Crystal & Space group & System & Functional & Remark & Result \\
\hline
Si2CN4 & Aea2 & As_C & DD-RSH-CAM & this charge state isn't settled & dNN(As–N) at q = -3 1.69 Å; displacement of As from the lattice site in charge state -3 0.93 Å \\
YAl3N4 & Cm & As_Y, ordered alloy & DFT-HSE06 & - & dNN(As–N) at q = +2 1.79 Å; displacement of As from the lattice site in charge state +2 0.04 Å; dNN(As–N) at q = 0 1.85 Å; displacement of As from the lattice site in charge state 0 0.10 Å \\
Ta3N5 & Cmcm & interstitial As & DD-RSH-CAM & - & dNN(As–N) at q = +3 1.87 Å; dNN(As–N) at q = +1 1.98 Å; dNN(As–N) at q = -1 2.00 Å \\
GaAl7N8 & Cm & As_Al, atomically ordered alloy, substitution at the 2a Wyckoff site, 4 neighbouring N atoms, average site–N distance 1.90 Å & DFT-r2SCAN & - & dNN(As–N) at q = 0 1.93 Å; displacement of As from the lattice site in charge state 0 0.04 Å; dNN(As–N) at q = -1 1.96 Å; displacement of As from the lattice site in charge state -1 0.38 Å; dNN(As–N) at q = -2 2.01 Å; displacement of As from the lattice site in charge state -2 0.55 Å \\
Al7BN8 & Cm & As_Al, chemically ordered alloy, 4b site, 4 N neighbors, mean bond length 1.90 Å & DFT-HSE06 & this charge state isn't settled & dNN(As–N) at q = -4 2.13 Å; displacement of As from the lattice site in charge state -4 0.71 Å \\
beta-Si3N4 & - & As_Si & DFT-r2SCAN & this charge state isn't settled & dNN(As–N) at q = -5 2.01 Å; displacement of As from the lattice site in charge state -5 2.38 Å \\
ScAl7N8 & Cm & As_i, ordered alloy & DFT-HSE06 & - & dNN(As–N) at q = +5 1.78 Å; dNN(As–N) at q = +3 1.82 Å; dNN(As–N) at q = +1 1.74 Å; dNN(As–N) at q = 0 1.80 Å; dNN(As–N) at q = -1 1.90 Å \\
AlN & - & As_N & DFT-HSE06 & - & dNN(As–N) at q = +6 1.86 Å; displacement of As from the lattice site in charge state +6 1.45 Å; dNN(As–N) at q = +3 1.96 Å; displacement of As from the lattice site in charge state +3 0.53 Å; dNN(As–Al) at q = +2 2.30 Å; displacement of As from the lattice site in charge state +2 0.18 Å \\